Computed values

DFT-HSE06 predicts that V_Ga near the interface of pseudomorphic Al0.25Ga0.75N on GaN(0001) (4.2 Å into the GaN from interface 2 (N-face (000-1) GaN against Al0.25Ga0.75N), site bonded to 4 N) (remark: one site in one model; this method missed its lab check) has an isotropic N-14 hyperfine coupling constant of the atom with the largest spin density, charge state -2 of 38.3 MHz.